With RPBE, we obtain for Ga1 O6 Sr2 Ta1 [Fm-3m, No. 225] (remark: doubtful) a hole mass (harmonic mean over directions) of 1.228 m_e.

Calculations on BaPb2S3 [P-3m1] with DFT-PBEsol (remark: doubtful) yield a hole mass (harmonic mean over directions) of 0.285 m_e.

With DFT-r2SCAN, we obtain for tetragonal SrZrO3 (-3% uniaxial strain along [110]) (remark: doubtful) a hole mass (harmonic mean over directions) of 0.784 m_e.

With DFT (LDA), we obtain for Al1 La2 O6 Sc1 [C2/m, No. 12] a hole mass (harmonic mean over directions) of 1.403 m_e.

With vdW-DF-cx, we obtain for Mg1 S3 Se2 Zn4 [R3m, No. 160] (-2.4% biaxial strain in the (0001) plane, other dimensions held) a hole mass (harmonic mean over directions) of 0.373 m_e, an energy relative to the unstrained cell of 11.87 meV/atom and a mean in-plane stress, positive in tension of -3.804 GPa.

Calculations on Ga3AlO6 [Cm] with RPBE+D3 yield a hole mass (harmonic mean over directions) of 3.429 m_e.

Calculations on Ba2 O6 Sb1 Ta1 [R-3, No. 148] with DFT-PBE (remark: doubtful) yield a hole mass (harmonic mean over directions) of 0.344 m_e.

Calculations on Mo2 S7 Se1 W2 [Cm, No. 8] (+1.2% biaxial strain in the (100) plane) with PBE+D3(BJ) yield a hole mass (harmonic mean over directions) of 0.654 m_e, an energy relative to the unstrained cell of 4.377 meV/atom and a mean in-plane stress, positive in tension of 3.245 GPa.

With DFT-PBE, we obtain for Pd2 Sc1 Si2 Ta1 [R3m, No. 160] (remark: doubtful) a hole mass (harmonic mean over directions) of 0.835 m_e.

Calculations on beta-SnS with mBJ yield a hole mass (harmonic mean over directions) of 0.149 m_e. Experimentally, SnS (orthorhombic, Pnma) has a hole mass of 0.95 m_e (density-of-states).

Calculations on thortveitite-type Ca2As2O7 [C2/m] with DFT-r2SCAN (remark: doubtful) yield a hole mass (harmonic mean over directions) of 2.034 m_e.

With DFT-PBEsol, we obtain for O3 Sc1 Y1 [P63/mmc, No. 194] (remark: doubtful) a hole mass (harmonic mean over directions) of 2.169 m_e.

Calculations on ordered GaP0.2Sb0.8 [I-4, No. 82] with DFT-PBEsol yield a hole mass (harmonic mean over directions) of 0.050 m_e.

With DFT (LDA), we obtain for O6 Te1 Zn3 [R3, No. 146] a hole mass (harmonic mean over directions) of 1.851 m_e.

With DFT-PBE, we obtain for ordered Ge0.5Si0.5O2 [C2, No. 5] (-1.5% uniaxial strain along [100]) (remark: doubtful) a hole mass (harmonic mean over directions) of 4.468 m_e.

With DFT-PBE, we obtain for Cu1 S4 Tl1 Y2 [Cmcm, No. 63] a hole mass (harmonic mean over directions) of 0.680 m_e.

With DFT-PBEsol, we obtain for Li2TaNbO6 [R3] a hole mass (harmonic mean over directions) of 2.048 m_e.

Calculations on ordered Sc0.5In0.5N [P-3m1, No. 164] with DFT (LDA) yield a hole mass (harmonic mean over directions) of 0.406 m_e.

Calculations on ordered Ge1.5Si1.5N4 [C2, No. 5] (on the lattice of Zr3Si3N8) with GLLB-SC (remark: doubtful) yield a hole mass (harmonic mean over directions) of 1.582 m_e.

Calculations on Hf1 I8 Sn1 [P2, No. 3] with DFT (LDA) (remark: doubtful) yield a hole mass (harmonic mean over directions) of 0.604 m_e.

With DFT-PBEsol, we obtain for In2 S4 Zn1 [I-4, No. 82] a hole mass (harmonic mean over directions) of 0.383 m_e, a shear modulus (Hill average) of 20.05 GPa, a Young's modulus (Hill average) of 50.82 GPa, an elastic constant C11 of 50.61 GPa and an elastic constant C12 of 31.62 GPa.

Calculations on As1 Cl2 Mg4 N1 [I-4m2, No. 119] with AM05 (remark: doubtful) yield a hole mass (harmonic mean over directions) of 0.839 m_e.

With DFT-PBEsol, we obtain for La2 Na2 O10 Ti3 [I4/mmm, No. 139] (at 2 GPa) (remark: doubtful) a hole mass (harmonic mean over directions) of 1.572 m_e.

Calculations on NbVO5 [Cm] (+3% biaxial strain in the (001) plane, other dimensions held) with DFT-PBEsol yield a hole mass (harmonic mean over directions) of 2.283 m_e, an energy relative to the unstrained cell of 27.29 meV/atom and a mean in-plane stress, positive in tension of 10.31 GPa.

Calculations on Ba1 Hf2 O6 Sr1 [Fm-3m, No. 225] with DFT-PBE (remark: doubtful) yield a hole mass (harmonic mean over directions) of 1.221 m_e.

With DFT-PBEsol, we obtain for Al1 In1 N10 Sc8 [P4/m, No. 83] a hole mass (harmonic mean over directions) of 0.402 m_e.

Calculations on defect chalcopyrite CdGa2Te4 (+2% biaxial strain in the (100) plane, other dimensions held) with DFT-PBEsol yield a hole mass (harmonic mean over directions) of 0.196 m_e, an energy relative to the unstrained cell of 4.747 meV/atom and a mean in-plane stress, positive in tension of 1.270 GPa.

With DFT-PBEsol, we obtain for Ba1 Ca1 Hf1 O6 Zr1 [Pm, No. 6] (remark: doubtful) a hole mass (harmonic mean over directions) of 2.150 m_e.

Calculations on Ba2 O6 Pb1 Zr1 [Fm-3m, No. 225] (-3% biaxial strain in the (001) plane, other dimensions held) with DFT-PBE (remark: doubtful) yield a hole mass (harmonic mean over directions) of 1.239 m_e.

With DFT-PBEsol, we obtain for Al1 Li1 S2 [Pmmm, No. 47] (remark: doubtful) a hole mass (harmonic mean over directions) of 0.616 m_e.

With DFT-PBE, we obtain for Li1 Na1 Se1 [F-43m, No. 216] (-2.25% biaxial strain in the (001) plane, other dimensions held) a hole mass (harmonic mean over directions) of 0.699 m_e, an energy relative to the unstrained cell of 5.312 meV/atom and a mean in-plane stress, positive in tension of -1.672 GPa.

With DFT-PBEsol, we obtain for C2 Cs1 Lu1 O6 [C2/c, No. 15] (+1% uniaxial strain along [100]) (remark: doubtful) a hole mass (harmonic mean over directions) of 2.607 m_e.